With WC, we obtain for As2BaHg2 (space group I4/mmm) (under uniaxial strain of +1.2% in the [110] direction) a density of states within about 0.2 eV of the Fermi level of 0.211 states/eV per atom, an energy relative to the unstrained cell of 0.536 meV/atom and a uniaxial stress, positive in tension of 0.512 GPa.
Calculations on AgNi4Zr (space group F-43m) with GGA-PBEsol yield a density of states within about 0.2 eV of the Fermi level of 0.649 states/eV per atom.
With GGA-PBE, we obtain for MoRe3 (space group Pmm2) a density of states within about 0.2 eV of the Fermi level of 1.072 states/eV per atom and a mean Fermi velocity of 3.976 10⁵ m/s.
With SCAN, we obtain for Ti3Nb2Ru5 (space group P2/m) (+0.8% uniaxial strain along [100]) a density of states within about 0.2 eV of the Fermi level of 0.634 states/eV per atom.